DFT results

r2SCAN+rVV10 shifted to the HSE06 gap gives Rb2PtCl4F2 in I4/mmm, #139 a refractive index at long wavelengths of 1.81, an electronic permittivity of 3.26, a refractive index at 589 nm of 1.85, a birefringence at long wavelengths of 0.187, a birefringence at 589 nm of 0.224 and a Abbe number of 22.

r2SCAN+rVV10 shifted to the HSE06 gap predicts that CdPaBr$_{6}$ in C2/m, monoclinic has a refractive index at long wavelengths of 1.90, an electronic permittivity of 3.62, a refractive index at 589 nm of 1.94, a birefringence at long wavelengths of 0.047, a birefringence at 589 nm of 0.054 and a Abbe number of 30.